At the hybrid DFT (HSE06) level, V_Si near the interface of SiO2 on the 4H polytype of SiC, (1-100) face (2.8 Å inside the 4H-SiC as measured from interface 1, site with 4 bonds to C) (remark: one site in one model; this method missed its lab check) shows a vertical level above valence band of 4H-SiC (charge -1 to -2) of 2.74 eV, a relaxation energy after the vertical transition (charge -1 to -2) of 0.47 eV, a vertical level above valence band of 4H-SiC (charge -2 to -1) of 1.86 eV, a relaxation energy after the vertical transition (charge -2 to -1) of 0.41 eV and a mass-weighted displacement ΔQ between the charge states (-1/-2) of 1.4 amu^½ Å.
At the hybrid DFT (HSE06) level, a near-interface carbon interstitial in Al2O3/4H-SiC(0001) (0.6 Å inside the a-Al2O3 layer from interface 2, the (000-1) C face of 4H-SiC, (1 C, 1 O) bonding in the +2 charge state, (1 Al, 1 C, 1 O) in the -4 charge state) (remark: one site in one model; a metastable level; the glass itself may hold the carrier; includes a wider rearrangement of the stack; this method missed its lab check; includes rebonding) shows a vertical level above valence band of 4H-SiC (charge 0 to -1) of 3.77 eV, a relaxation energy after the vertical transition (charge 0 to -1) of 0.78 eV, a vertical level above valence band of 4H-SiC (charge -1 to 0) of 1.49 eV, a relaxation energy after the vertical transition (charge -1 to 0) of 1.51 eV and a mass-weighted displacement ΔQ between the charge states (0/-1) of 2.7 amu^½ Å.